DFT results

B2 Fe1 Mn1 (Amm2, No. 38) by r2SCAN+DMFT at 600 K with a fixed double counting => relative change in ρ at one-tenth of the assumed scattering rate 17 %, κe(600 K) from paramagnetic DMFT 14.5 W/(m·K)
Ge6 Mn6 Zr1 (P6/mmm, No. 191) by r2SCAN+DMFT at 600 K with a fixed double counting => relative change in ρ at one-tenth of the assumed scattering rate 5 %, paramagnetic PF (DMFT, 600 K) 0.1 μW/(cm K²), κe(600 K) from paramagnetic DMFT 8.8 W/(m·K)
C2 Fe1 Lu1 (Amm2, No. 38) by r2SCAN+DMFT at 600 K with a fixed double counting => relative change in ρ at one-tenth of the assumed scattering rate 63 %
Fe4Ni5 (I4/mmm) by r2SCAN+DMFT at 600 K with a fixed double counting => relative change in ρ at one-tenth of the assumed scattering rate 6 %, paramagnetic PF (DMFT, 600 K) 0.1 μW/(cm K²), κe(600 K) from paramagnetic DMFT 17.6 W/(m·K)
C14 TaMn2 by r2SCAN+DMFT at 600 K with a fixed double counting => relative change in ρ at one-tenth of the assumed scattering rate 34 %, paramagnetic PF (DMFT, 600 K) 0.0 μW/(cm K²), κe(600 K) from paramagnetic DMFT 16.3 W/(m·K)
Fe13 Pt3 (Pm-3m, No. 221), double counting: fixed, bands: r2scan, kelvin: 600 by r2SCAN+DMFT at 600 K with a fixed double counting => relative change in ρ at one-tenth of the assumed scattering rate 9 %, paramagnetic PF (DMFT, 600 K) 0.0 μW/(cm K²), κe(600 K) from paramagnetic DMFT 17.9 W/(m·K)
Co8 Fe4 Ga1 Si3 (R-3m, No. 166) by r2SCAN+DMFT at 600 K with a fixed double counting => relative change in ρ at one-tenth of the assumed scattering rate 10 %, paramagnetic PF (DMFT, 600 K) 9.0 μW/(cm K²), κe(600 K) from paramagnetic DMFT 9.7 W/(m·K)
Al1 Co1 Fe2 (P4/nmm, No. 129), double counting: fixed, bands: r2scan, kelvin: 600 by r2SCAN+DMFT at 600 K with a fixed double counting => relative change in ρ at one-tenth of the assumed scattering rate 3 %, paramagnetic PF (DMFT, 600 K) 1.6 μW/(cm K²), κe(600 K) from paramagnetic DMFT 7.9 W/(m·K)
Al6 Fe5 (Immm, No. 71) by r2SCAN+DMFT at 600 K with a fixed double counting => relative change in ρ at one-tenth of the assumed scattering rate 13 %, paramagnetic PF (DMFT, 600 K) 1.0 μW/(cm K²), κe(600 K) from paramagnetic DMFT 10.5 W/(m·K)
Hf3Fe8Zn (R3m) by r2SCAN+DMFT at 600 K with a fixed double counting => relative change in ρ at one-tenth of the assumed scattering rate 10 %, κe(600 K) from paramagnetic DMFT 12.6 W/(m·K)
Fe5 Pt3 (Cmmm, No. 65) by r2SCAN+DMFT at 600 K with a fixed double counting => relative change in ρ at one-tenth of the assumed scattering rate 5 %, paramagnetic PF (DMFT, 600 K) 0.7 μW/(cm K²), κe(600 K) from paramagnetic DMFT 17.0 W/(m·K)
Sc2ZrCo9 (R-3m) by r2SCAN+DMFT at 600 K with a fixed double counting => relative change in ρ at one-tenth of the assumed scattering rate 58 %
HfFeAl (Cmcm), j: 1.2, double counting: fixed, bands: r2scan, kelvin: 600 by r2SCAN+DMFT at 600 K with J = 1.2 eV and a fixed double counting => relative change in ρ at one-tenth of the assumed scattering rate 12 %, paramagnetic PF (DMFT, 600 K) 0.0 μW/(cm K²), κe(600 K) from paramagnetic DMFT 11.5 W/(m·K)
Fe2 Ga1 Ir1 (F-43m, No. 216) by r2SCAN+DMFT at 600 K with a fixed double counting => relative change in ρ at one-tenth of the assumed scattering rate 1 %, paramagnetic PF (DMFT, 600 K) 0.9 μW/(cm K²), κe(600 K) from paramagnetic DMFT 9.6 W/(m·K)
MgCoZn (Imma) by r2SCAN+DMFT at 600 K with a fixed double counting => relative change in ρ at one-tenth of the assumed scattering rate 55 %
VFe14Ge (Cmmm) by r2SCAN+DMFT at 600 K with a fixed double counting => relative change in ρ at one-tenth of the assumed scattering rate 8 %, paramagnetic PF (DMFT, 600 K) 0.0 μW/(cm K²), κe(600 K) from paramagnetic DMFT 14.5 W/(m·K)
cubic perovskite SrFeO3, double counting: following, bands: pbesol, kelvin: 600 by PBEsol+DMFT at 600 K => relative change in ρ at one-tenth of the assumed scattering rate 5 %, paramagnetic PF (DMFT, 600 K) 0.0 μW/(cm K²), κe(600 K) from paramagnetic DMFT 3.0 W/(m·K)
C3 Fe17 Ho2 (R-3m, No. 166) by r2SCAN+DMFT at 600 K with a fixed double counting => relative change in ρ at one-tenth of the assumed scattering rate 6 %, paramagnetic PF (DMFT, 600 K) 0.0 μW/(cm K²), κe(600 K) from paramagnetic DMFT 13.1 W/(m·K)
LiPd7 (Fm-3m) by r2SCAN+DMFT at 600 K with a fixed double counting => relative change in ρ at one-tenth of the assumed scattering rate 83 %
B2 Co1 Fe1 (P21/m, No. 11), double counting: fixed, bands: r2scan, kelvin: 600 by r2SCAN+DMFT at 600 K with a fixed double counting => relative change in ρ at one-tenth of the assumed scattering rate 49 %
τ-MnAl (P4/mmm, No. 123) by r2SCAN+DMFT at 600 K with a fixed double counting => relative change in ρ at one-tenth of the assumed scattering rate 7 %, paramagnetic PF (DMFT, 600 K) 0.0 μW/(cm K²), electronic thermal conductivity at 600 K from DMFT 9.59 W/(m·K)
B1 Fe1 (Cmcm, No. 63) by r2SCAN+DMFT at 600 K with a fixed double counting => relative change in ρ at one-tenth of the assumed scattering rate 22 %, κe(600 K) from paramagnetic DMFT 14.2 W/(m·K)
Heusler Co2MnGa (Fm-3m), double counting: fixed, bands: r2scan, kelvin: 600 by r2SCAN+DMFT at 600 K with a fixed double counting => relative change in ρ at one-tenth of the assumed scattering rate 12 %, paramagnetic PF (DMFT, 600 K) 0.1 μW/(cm K²), κe(600 K) from paramagnetic DMFT 7.8 W/(m·K)
Fe9 Ti2 Y1 (P4/mbm, No. 127), double counting: fixed, bands: r2scan, kelvin: 600 by r2SCAN+DMFT at 600 K with a fixed double counting => relative change in ρ at one-tenth of the assumed scattering rate 12 %, paramagnetic PF (DMFT, 600 K) 0.0 μW/(cm K²), κe(600 K) from paramagnetic DMFT 13.1 W/(m·K)
Fe5 Ga2 Mn5 (C2/m, No. 12) by r2SCAN+DMFT at 600 K with a fixed double counting => relative change in ρ at one-tenth of the assumed scattering rate 3 %, paramagnetic PF (DMFT, 600 K) 0.0 μW/(cm K²), κe(600 K) from paramagnetic DMFT 11.3 W/(m·K)
perovskite NaWO3 by r2SCAN+DMFT at 600 K => relative change in ρ at one-tenth of the assumed scattering rate 87 %
Heusler Co2MnSi (Fm-3m), j: 0.6, double counting: fixed, bands: r2scan, kelvin: 600 by r2SCAN+DMFT at 600 K with J = 0.6 eV and a fixed double counting => relative change in ρ at one-tenth of the assumed scattering rate 24 %, paramagnetic PF (DMFT, 600 K) 3.2 μW/(cm K²), κe(600 K) from paramagnetic DMFT 9.3 W/(m·K)
antiperovskite Co3SnC (Pm-3m) by r2SCAN+DMFT at 600 K with a fixed double counting => relative change in ρ at one-tenth of the assumed scattering rate 69 %
B6 Co21 Mn2 (Fm-3m, No. 225) by r2SCAN+DMFT at 600 K with a fixed double counting => relative change in ρ at one-tenth of the assumed scattering rate 13 %, paramagnetic PF (DMFT, 600 K) 0.3 μW/(cm K²), κe(600 K) from paramagnetic DMFT 18.0 W/(m·K)
Ac1 O3 V1 (Pm-3m, No. 221), double counting: following, bands: r2scan, kelvin: 600 by r2SCAN+DMFT at 600 K with no U on the anions => relative change in ρ at one-tenth of the assumed scattering rate 20 %, κe(600 K) from paramagnetic DMFT 5.7 W/(m·K)
Fe2Ni9Sb (P4/mmm) by r2SCAN+DMFT at 600 K with a fixed double counting => relative change in ρ at one-tenth of the assumed scattering rate 14 %, paramagnetic PF (DMFT, 600 K) 0.8 μW/(cm K²), κe(600 K) from paramagnetic DMFT 15.3 W/(m·K)
Fe7 Ti1 (Im-3m, No. 229) by r2SCAN+DMFT at 600 K with a fixed double counting => relative change in ρ at one-tenth of the assumed scattering rate 10 %, paramagnetic PF (DMFT, 600 K) 0.2 μW/(cm K²), κe(600 K) from paramagnetic DMFT 17.4 W/(m·K)